DFT results

compound, symmetry, system, theory, remark, result
ordered In0.25Al0.75P, Amm2, +2% biaxial strain in the (100) plane, GFN1-xTB (tight binding), -, "energy relative to the unstrained cell 7.191 meV/atom; mean in-plane stress, positive in tension 2.506 GPa"
Ti (titanium), P6/mmm, +3.6% shear strain between [11-20] and [1-100], GFN1-xTB (tight binding), -, energy relative to the unstrained cell 4.009 meV/atom; shear stress 1.918 GPa
Zr2N2Te, Immm, +3% biaxial strain in the (001) plane, PET-OMat-S (machine-learned potential), -, "energy relative to the unstrained cell 25.47 meV/atom; mean in-plane stress, positive in tension 6.775 GPa"
FePd6Sb, P4/mmm, +3% biaxial strain in the (001) plane, SevenNet-0 (machine-learned potential), -, "energy relative to the unstrained cell 9.033 meV/atom; mean in-plane stress, positive in tension 2.567 GPa"
ordered Zr0.75Ti0.25O2, I-42m, +1.6% biaxial strain in the (001) plane, GGA-PBEsol, doubtful: two programs disagree under PBEsol, energy relative to the unstrained cell 8.158 meV/atom
Sr6IrO, P-31m, +1.6% uniaxial strain along [0001], PET-OMAD-S (machine-learned potential), -, "energy relative to the unstrained cell 1.747 meV/atom; uniaxial stress, positive in tension 0.897 GPa"
ordered Hf0.75Zr0.25O2, I-42m, "+2% biaxial strain in the (001) plane, other dimensions held", r²SCAN, -, "energy relative to the unstrained cell 16.83 meV/atom; mean in-plane stress, positive in tension 11.61 GPa"
β1-Cu3Al, Fm-3m, +1.5% biaxial strain in the (110) plane, SevenNet-0 (machine-learned potential), -, "energy relative to the unstrained cell 2.909 meV/atom; mean in-plane stress, positive in tension 2.466 GPa"
Ca2Ti2SnO8, C2/m, +1.5% uniaxial strain along [001], MACE-MPA-0+D3(BJ) (machine-learned potential), -, "energy relative to the unstrained cell 1.558 meV/atom; uniaxial stress, positive in tension 2.571 GPa"
cubic double perovskite barium iron molybdate, -, -2.4% biaxial strain in the (110) plane, MACE-MPA-0 (machine-learned potential), -, "energy relative to the unstrained cell 12.05 meV/atom; mean in-plane stress, positive in tension -6.061 GPa"
V3Co, Pm-3n, +3% uniaxial strain along [110], MEAM (force field), -, "energy relative to the unstrained cell 6.565 meV/atom; uniaxial stress, positive in tension 5.434 GPa"
Na2ZnBr4, Cmmm, "+2% biaxial strain in the (001) plane, other dimensions held", PET-MAD-S 1.6 (machine-learned potential), -, "energy relative to the unstrained cell 2.592 meV/atom; mean in-plane stress, positive in tension 0.708 GPa"